Calculated properties

At the SevenNet-0 (machine-learned potential) level, Fe4Pt3Ag2 (C2/m) shows a bulk modulus K of 128 GPa.
According to MACE-MPA-0 (machine-learned potential), TiCu4Cd (F-43m) (on the lattice of ZrCu4Cd) has a bulk modulus K of 83 GPa.
According to PBEsol, SbGaO3 (Cm) has a bulk modulus K of 81 GPa.
At the vdW-DF3-opt2 level, MgTaPt2 (Fm-3m) shows a bulk modulus K of 192 GPa.
According to PBEsol, TaWMoCo5 (Amm2) has a bulk modulus K of 274 GPa.
According to SOGGA, Ag2AuAl (P4/mmm) has a bulk modulus K of 134 GPa.
According to MACE-MPA-0 (machine-learned potential), Co2Ni2GaSb (P-6m2) has a bulk modulus K of 173 GPa.
At the SevenNet-0 (machine-learned potential) level, CdHg2ZnS4 (P1) shows a bulk modulus K of 53 GPa.
According to rev-vdW-DF2, SOI2 (P21/m) has a bulk modulus K of 11 GPa.
According to LDA+U, RuO4 (ruthenium tetroxide) (I-42m) has a bulk modulus K of 25 GPa.
According to optPBE-vdW, Rb2MgCl2Br2 (I4/mmm) has a bulk modulus K of 22 GPa.
At the MACE-MPA-0 (machine-learned potential) level, ZrAlNi6 (P4/mmm) shows a bulk modulus K of 175 GPa.
According to Stillinger-Weber (force field), Hg2Cd5S7 (I-4m2) has a bulk modulus K of 63 GPa.
According to PBEsol, Zr2PtNiGe2 (R3m) has a bulk modulus K of 154 GPa.
According to PBEsol, HfCrN (P4/nmm) has a bulk modulus K of 269 GPa.
Experimentally, MgS (Fm-3m) has a bulk modulus of 78.9 GPa. At the LDA level, wurtzite MgS (P63mc) shows a bulk modulus K of 59 GPa.
At the MACE-MPA-0 (machine-learned potential) level, CaCoNi2Ga4 (R-3m) shows a bulk modulus K of 81 GPa.
At the PBEsol level, Y3Fe2Au (P4/mmm) (remark: doubtful: the cell's symmetry or starting geometry may have kept it from a lower structure) shows a bulk modulus K of 59 GPa.
According to PBEsol, Ta2W4C3N3 (P3m1) has a bulk modulus K of 381 GPa.
At the PBEsol level, CuAgAsO3 (Pc) shows a bulk modulus K of 78 GPa.
According to MACE-MPA-0 (machine-learned potential), PtAgCu2 (P2/m) has a bulk modulus K of 143 GPa.
At the PBEsol level, Sr4PdAg3 (R-3m) shows a bulk modulus K of 37 GPa.
At the PET-OMAD-S (machine-learned potential) level, YAgS2 (C2/m) shows a bulk modulus K of 54 GPa.
At the PBEsol level, NbCu2Al (P4/mmm) shows a bulk modulus K of 160 GPa.
According to SevenNet-l3i5 (machine-learned potential), HgGeTeO6 (P312) has a bulk modulus K of 107 GPa.
At the SevenNet-0 (machine-learned potential) level, HfS (hafnium monosulfide) (P63/mmc) shows a bulk modulus K of 146 GPa.
According to r²SCAN, RuAl2B2 (P4/mbm) has a bulk modulus K of 221 GPa.
According to PET-MAD-S 1.6 (machine-learned potential), Sn6SSe2Te3 (C2/m) has a bulk modulus K of 43 GPa.
At the BEEF-vdW level, Co7Cu (Fm-3m) shows a bulk modulus K of 183 GPa.
According to MACE-MPA-0 (machine-learned potential), Mg3Ni3P4 (P-43m) has a bulk modulus K of 93 GPa.
According to PBEsol, Ga2Si2S7 (C2/m) has a bulk modulus K of 54 GPa.
At the HSE12s level, Ta3Ag (Cmmm) (at 8 GPa) shows a bulk modulus K of 203 GPa.